Calculated properties

DFT (PBEsol) predicts that La<sub>2</sub>MnGaO<sub>6</sub> (space group R-3) (remark: doubtful: the cell and its end members may not have kept one structure) has an alloy formation enthalpy from the R-3c parent compounds LaGaO<sub>3</sub> and LaMnO<sub>3</sub> of 34.02 meV atom⁻¹.